compound  symmetry  case  method  remark  result
Cs2Ga2Bi2O  C2/m  -  SevenNet-l3i5 (machine-learned potential)  -  volume 36.1 Å³/atom
BaZrS3 (barium zirconium sulfide)  R-3c  -  PBEsol  -  hole mass (harmonic mean over directions) 0.305 m_e
LaYCu2In6  Amm2  -  BEEF-vdW  -  energy of formation -0.25 eV/atom
TiNb2Al9  Fmmm  at 2.5 GPa  PET-OMat-S (machine-learned potential)  without LO-TO splitting  top optical phonon 387 cm-1
Ti2Os  P-3m1  -  PBEsol  -  transverse speed of sound in a polycrystal 2.687 km/s; elastic Debye temperature 365.1 K
PdNi2Ga  P4/mmm  +1.6% biaxial strain in the (110) plane  r²SCAN  -  strain normal to the (110) plane -1.168 %
Cd2AsBr  I-42d  -  r²SCAN  without LO-TO splitting  top optical phonon 246 cm-1
Li2SiTeO6  R3  -  PBEsol  -  mean electron mass 0.65 m_e
Zn4S2SeTe  I-42m  -  HSE06  -  volume 22.8 Å³/atom
BeHg4Se5  I-4  -  QSGW  -  calculated smallest direct gap 0.785 eV
Ba3Sr3AsP2Br3  Cm  -  GAM  doubtful: it includes the strain energy of another functional's geometry  energy of formation -1.31 eV/atom
MgZrZn  P4/nmm  +3.6% biaxial strain in the (001) plane  LDA  -  volume 18.8 Å³/atom
HfZrS4  P-3m1  +1.5% biaxial strain in the (0001) plane  rev-vdW-DF2  -  calculated smallest direct gap 1.372 eV
ZrTa2Rh9  P-3m1  -  LDA  -  calculated band gap 0.00 eV
BaMg4Ga2Pb  P4/mmm  -  PBEsol  without LO-TO splitting  top optical phonon 233 cm-1
Hf3ZrBi2P2  P3m1  -  SCAN+rVV10  -  energy of formation -0.97 eV/atom